Simulation summary

| formula | case | method | remark | out-of-plane polar cation-anion offset in cation plane 13 [Å] | out-of-plane polar cation-anion offset in cation plane 14 [Å] | out-of-plane polar cation-anion offset in cation plane 15 [Å] | out-of-plane polar cation-anion offset in cation plane 16 [Å] | out-of-plane polar cation-anion offset in cation plane 17 [Å] |
|---|---|---|---|---|---|---|---|---|
| ferroelectric t-BaTiO3(001) (P4mm) between (001)-oriented platinum plates with no voltage across them | 17 cation planes thick, ending in TiO2, fcc Pt strained to fit the film, abrupt single-domain model, with Al in place of all the outermost cations at its top interface, polarized toward the top interface, reached by spontaneous reversal from the opposite polarity, planes counted from the interface that the polarization points away from | r2SCAN+rVV10 | not checked against measurements | 0.11 | 0.09 | 0.11 | 0.10 | -0.06 |